Mn4CuGaC2 in P-6m2, no. 187 | MACE-MPA-0 (machine-learned potential) | c44: 72.20 GPa | Poisson's ratio (Voigt–Reuss–Hill average): 0.246 | aggregate compressional wave velocity VP: 5.644 km/s | transverse wave speed cT in a polycrystalline solid: 3.274 km/s | ΘD (elastic): 487.3 K
La4Pd5In in P4/mmm, no. 123 | SevenNet-l3i5 (machine-learned potential) | c44: 3.20 GPa | Poisson's ratio (Voigt–Reuss–Hill average): 0.446 | aggregate compressional wave velocity VP: 3.059 km/s | transverse wave speed cT in a polycrystalline solid: 0.954 km/s | ΘD (elastic): 112.8 K